Calculated properties

MoRu2Al intermetallic in Fm-3m, at 3 GPa; GGA-PBEsol; a 6.033 Å; mass density 9.831 g/cc; ⟨dNN⟩ 2.613 Å; d_min(Ru–first shell) 2.613 Å; longest center-to-vertex distance in the Ru coordination polyhedron 2.613 Å; relative volume change -1.088 %
Mg3H4Se5 in P-3m1, at 4 GPa; PBE+D3(BJ); a 3.955 Å; lattice constant c 14.31 Å; mass density 4.043 g/cc; ⟨dNN⟩ 1.869 Å; d_min(Mg–first shell) 2.613 Å; longest center-to-vertex distance in the Mg coordination polyhedron 2.745 Å